crystal, symmetry, method, exothermicity of the reaction with ice [eV per molecule]
trigonal U₂PN₂, P3̄m1, r2SCAN, 1.11
hexagonal UNiP, P6₃/mmc, r2SCAN, 2.89